an estimate of Ce³⁺'s light (r2SCAN+U ΔSCF and a learned potential's force constants, scaled to measurement) run on Li₈Sr₃Ca₃CuP₃N₁₂ in P2₁, no. 4 finished: estimated energy of Ce³⁺'s 5d-4f emission = 1.26 eV
r2SCAN+rVV10 run on Tl₂S in P6₃/mmc, no. 194 finished: formation energy = -0.40 eV per atom; vs measured: Tl2S (anti-CdI2 type): formation enthalpy = -97 kJ/mol, or -0.335 eV/atom
DFT (PBEsol) run on ErPt in P63/mmc finished: volume = 22.2 Å³ per atom
DFT (r2SCAN) run on CsSc₄GeO₂Te₂ in P4/mmm, no. 123 finished: magnetic moment = 0.00 μB per atom
r2SCAN+rVV10 run on SrLa₅ZnW₂O₁₃Cl₅ in P1̄, no. 2, (010) facet finished: surface energy = 0.79 J/m²
DFT (r2SCAN) run on LiBaAl₃N₄ in I4₁/a, no. 88 finished: electronic permittivity by r2SCAN = 4.98
r2SCAN+rVV10 run on Th2CdZnAs2N2 in R-3m finished: density = 8.59 g/cm³, energy above competing phases = 24 meV/atom, cohesive energy = 5.21 eV/atom
an estimate of Ce³⁺'s light (r2SCAN+U ΔSCF and a learned potential's force constants, scaled to measurement) run on Na₁₁La₃H₈O₆ in Cmmm, no. 65, site: La1 finished: estimated energy of Ce³⁺'s 5d-4f emission = 2.04 eV
DFT (r2SCAN) run on Na₂Hf₃N₄ in R3̄m, no. 166 finished: volume = 14.3 Å³ per atom
DFT (r2SCAN) run on RbTi₁₀Nb₅Tl₂PbSn₄ in C2/m, no. 12 finished: volume = 20.9 Å³ per atom
DFT (r2SCAN) run on OsSi₂P₄ in P1, no. 1 finished: bulk modulus = 145 GPa
HSE06 with spin-orbit coupling run on Li₇BiS₂ in I4₁md, no. 109 finished: calculated band gap = 2.54 eV
DFT (r2SCAN) run on CoRu in Pmma, no. 51 finished: shear modulus = 132 GPa, Young's modulus = 336 GPa
r2SCAN+rVV10 run on Mg₃Rh₂Cu₂CdSb₄ in P4̄m2, no. 115, (112) facet finished: work function = 4.29 eV
r2SCAN+rVV10 run on ReAsTeO₇ in Pc, no. 7 finished: magnetic moment = 0.00 μB per atom
G₀W₀@r2SCAN run on Ra₂P₂S₆ in P3̄m1, no. 164 finished: calculated band gap by G0W0 = 3.62 eV
DFT (r2SCAN) run on NaPt in R-3m finished: density = 10.97 g/cm³, energy above competing phases = 101 meV/atom, cohesive energy = 3.61 eV/atom, states at Fermi level = 0.32 per eV per atom
DFT (r2SCAN) run on Li₇GaNb₈O₁₆ in P3̄m1, no. 164 finished: volume = 10.0 Å³ per atom
hybrid DFT (HSE06) run on BaB₂S in P4/mmm, no. 123 finished: calculated least direct gap = 0.89 eV
r2SCAN+rVV10 run on RhPdAuIn₂ in Cmmm, no. 65, (100) facet finished: work function = 4.65 eV
derived from a search for surface states (r2SCAN) run on Mg₇Zn₃O₁₀ in Cmmm, no. 65 (remark: may differ on a face or cut of like energy) finished: share of the crystal's semilocal gap that the face keeps = 76 %
DFT (r2SCAN) run on Dy₂CrO₆ in C2/c, no. 15 finished: volume = 12.2 Å³ per atom
DFT (r2SCAN) run on Mg₂Hf₄TiNbN₈ in I4/mmm, no. 139, H interstitial defect (Hᵢ) finished: binding energy of one added H atom = -1.74 eV, volume that one added H atom takes up = 3.3 Å³, change of the cell's net moment with one H atom added = 0.00 μB
DFT (r2SCAN) run on α-PbO₂ finished: density = 9.66 g/cm³, energy above competing phases = -44 meV/atom, cohesive energy = 3.80 eV/atom, states at Fermi level = 0.02 per eV per atom; vs measured: density = 9.8 g/cm³ (α, columbite, X-ray density); PbO2 (P42/mnm): cohesive energy = 3.354 eV per atom (298 K)